Computed values

compound  symmetry  case  method  remark  result
Mg2GeSiO6  P2_1/c  (010) surface, 5.0 Å thick  HSE06  -  calculated E_g (direct) 4.551 eV
SiGe  P-4m2  Sn substituting for Ge (next to 2 Ge and 2 Si), 1 in 32  HSE06  -  ΔE_sub 0.46 eV
intermetallic Zr2NbRh  P4/mmm  (110) surface, 4.7 Å thick  HSE06  -  DOS near E_F (about ±0.2 eV) 0.846 states/eV per atom
thorium ruthenium silicide ThRuSi3  I4mm  (100) surface, 4.2 Å thick  HSE06  -  WF 4.17 eV
intermetallic PtAu  Cmmm  -  PBEsol  -  mean atomic volume 16.1 Å³/atom
TiRu5Al4  P4/mmm  -  r2SCAN  -  ΔH_f -0.76 eV/atom
barium strontium cadmium arsenide BaSrCdAs2  Cmc2_1  (100) surface, 4.5 Å thick  r2SCAN  -  valence band maximum below the vacuum level 2.61 eV
intermetallic SrPdAuSn2  P4/nmm  (100) surface, 9.3 Å thick  r2SCAN+SOC  -  calculated band-gap energy 0.00 eV
yttrium titanium oxide YTi3O6  R3  -  HSE06  -  mean atomic volume 11.2 Å³/atom
ordered In0.625Al0.375Sb  Cm  V_In× center (site 4 of 5), 48-atom supercell  r2SCAN+rVV10  doubtful: the moment doesn't fit the electron count, so bands are partly filled on this k-mesh  total spin moment m_s of the cell 0.555 μB; highest spin magnetic moment among all atomic sites 0.087 μB
intermetallic TiTaW  P3m1  -  SevenNet-0 (machine-learned potential)  without LO-TO splitting  highest optical phonon frequency at Γ 160 cm-1
Ti4CoBi2  I4/mcm  (101) surface, 6.5 Å film  HSEsol  -  calculated band-gap energy 0.00 eV
tungsten molybdenum nitride W5MoN6  P3m1  V_W× center (site 5 of 5), 48-atom supercell  PBEsol  -  DOS near E_F (about ±0.4 eV) 0.605 states/eV per atom
copper zirconium sulfide Cu2ZrS3  C2/m  (100) surface, 9.1 Å thick  SevenNet-l3i5 (machine-learned potential)  -  γ_surf 0.27 J m-2
ZrS3  P21/m  Co substituting for S (site 1 of 3), 1 in 24  rVV10  -  ΔE_sub 1.78 eV
silver arsenide Ag8As  I4/mmm  -  TASK  -  DOS near E_F (about ±0.2 eV) 0.255 states/eV per atom